1. intermetallic Zn<sub>5</sub>Ag<sub>3</sub>Al<sub>4</sub> in Cm: r²SCAN (remark: doubtful: the cell and its end members may not have kept one structure) Ag<sub>2</sub>Al–Zn<sub>2</sub>Al mixing energy (Cmcm endmembers as reference) -9.011 meV/atom
2. intermetallic Zn<sub>3</sub>Ag<sub>5</sub>Al<sub>4</sub> in Cm: PBEsol+D3(BJ) (remark: doubtful: it includes the strain energy of another functional's geometry) Ag<sub>2</sub>Al–Zn<sub>2</sub>Al mixing energy (Cmcm endmembers as reference) -37.41 meV/atom